formula & space group & functional & remark & hole effective mass mh* harmonically averaged over directions [m_0] \\
\hline
Ti₂SnS₆ & #164 & PBEsol & doubtful: the gap is so narrow that the bands may be inverted & 0.201 \\